Formula, Symmetry, Functional, D(E) averaged from about 0.2 eV below to about 0.2 eV above EF [states/eV per atom]
Sb4P3Cl3, Cm, DFT-LDA, 0.424